Calculations on Al on Si's site next to Al on Si's site in 3C-SiC [F-43m] (3C polytype, charge -1, spin 1/2, about C2v symmetry, nucleus: Si with 4 C at 1.87 to 1.90 Å, 4.78 Å from the atom with the most spin, mean of 2 alike) with HSE06 hybrid DFT (remark: the isotropic part lacks core polarization) yield a Si-29 contact hyperfine constant of 3.41 MHz and an anisotropic HF interaction constant b for ²⁹Si (defined by A∥ = a + 2b) of -1.98 MHz.